Simulation summary

- GaAl₂Pd₃Zr₃ (space group Amm2, no. 38): MN15-L density of states within about 0.2 eV of the Fermi level 0.488 states/eV per atom
- Heusler Ru₂TiSi, +0.5% uniaxial strain along [110]: TM density of states within about 0.2 eV of the Fermi level 0.021 states/eV per atom, energy relative to the unstrained cell 0.325 meV/atom, uniaxial stress, positive in tension 1.823 GPa
- Ti₂Si (space group I4/mcm, no. 140): PBEsol density of states within about 0.2 eV of the Fermi level 0.510 states/eV per atom
- Ta4Mo3Ir (space group Pmmm), +0.8% biaxial strain in the (001) plane: LDA density of states within about 0.2 eV of the Fermi level 0.569 states/eV per atom